First-principles data

1. Co2NiPt2 in #160: EAM (force field) cell volume per atom 12.0 A^3/atom